crystal; space group; method; result
Tl6PaCl12; R-3; r2SCAN+rVV10; N(EF) including spin-orbit coupling 0.59 per eV per atom
TlCuOsO5; C2/c; r²SCAN; N(EF) including spin-orbit coupling 0.11 per eV per atom
RhPt2; P-3m1; r²SCAN; "N(EF) including spin-orbit coupling 1.27 per eV per atom; atomisation energy per atom including spin-orbit effects 5.19 eV/atom"
Zr3MnIr2; Cmmm; r²SCAN; "N(EF) including spin-orbit coupling 0.84 per eV per atom; atomisation energy per atom including spin-orbit effects 6.08 eV/atom"